{"formula": "BaLa5In2", "sg": "P4/mmm, tetragonal", "xc": "GGA-PBEsol", "G-modulus [GPa]": 20, "Young's modulus [GPa]": 51}
{"formula": "ZnInON", "sg": "Pca21, orthorhombic", "xc": "r2SCAN+rVV10", "G-modulus [GPa]": 46, "Young's modulus [GPa]": 124}